According to MACE-MPA-0 (machine-learned potential), Cr2CuS2Te2 (#8) has a volume of 20.9 Å³/atom. At the optB88-vdW level, SnMg4SiO8 (#216) (remark: doubtful) shows a hole mass (harmonic mean over directions) of 3.663 m_e. According to PBEsol, Al2Co (#70) has a volume of 13.6 Å³/atom. At the PBE level, CuAl5Ru (#187) shows a density of states within about 0.4 eV of the Fermi level of 0.445 states/eV per atom. At the PBE level, SnGe2N4 (#6) (uniaxial strain ε = -0.75% along [100]) shows a mean electron mass of 0.18 m_e. According to WC, InGaPBi (Cm) (remark: doubtful: it includes the strain energy of another functional's geometry) has an energy of formation of -0.05 eV/atom. At the PBEsol level, Sn3SiO8 (Immm) (+2.25% biaxial strain in the (001) plane, other dimensions held) shows a theoretical band gap of 0.89 eV. At the PBEsol level, rock-salt titanium(III) nitride (biaxially strained by -0.75% in the (001) plane) shows a lowest optical phonon at the zone centre (negative if imaginary) of 524.6 cm⁻¹. According to WC, SnGe3 (#12) (remark: doubtful: it includes the strain energy of another functional's geometry) has an energy relative to the P-4m2 order of -5.079 meV/atom. According to HSE06, GaIn2As3 (#156) has a theoretical smallest direct gap of 0.429 eV. According to MACE-MPA-0 (machine-learned potential), carbon (#227) has a bulk modulus of 359 GPa. In experiments on it, the bulk modulus is 442 GPa (cubic, 298 K). At the r2SCAN level, NiRuSi (#216) shows a longitudinal speed of sound in a polycrystal of 5.322 km/s, a transverse speed of sound in a polycrystal of 0.899 km/s and an elastic Debye temperature of 128.1 K.